{"compound": "1,3-CHD(ads) on Cu(111)", "system": "chd: 1,3-cyclohexadiene", "method": "r2SCAN+rVV10//rev-vdW-DF2", "remark": "the same calculation in rev-vdW-DF2 missed its lab check", "surface binding energy of the adsorbate, E_b (negative if bound) [eV]": -1.00, "ΔE_form (ref. CH4(g) and H2(g)) [eV]": 6.40}
{"compound": "H at the (11-21)[1-100] symmetric tilt grain boundary in hcp Ru", "system": "solute coverage 1.19 atoms/nm²", "method": "r2SCAN meta-GGA", "remark": "this method missed its lab check; the solute's site lies off the boundary plane", "energy change on moving the solute from its most stable bulk Ru site to the most stable segregation site (negative if bound) [eV]": 0.01}
{"compound": "amorphous Pd78Cu6Si16 (a-Pd78Cu6Si16)", "system": "spin-unpolarized", "method": "r2SCAN meta-GGA", "remark": "not checked against measurements; a learned potential made the glass; rough, from one cell", "bulk modulus [GPa]": 170}
{"compound": "gas-phase dissociation InMe2(NHMe) → InMe2 + NHMe", "method": "CCSD(T)//ωB97X-D3(BJ)", "remark": "not checked against measurements", "dissociation energy at 0 K [eV]": 3.02}